DFT results

cubic gallium(III) arsenide, Te_As defect, charge +1, atom: As with 4 Ga at 2.43 to 2.46 Å, 4.1 Å from the defect | r2SCAN | ground-state Bader charge of As -0.66 e | shift in the QTAIM atomic charge of As from its value in the defect-free crystal 0.01 e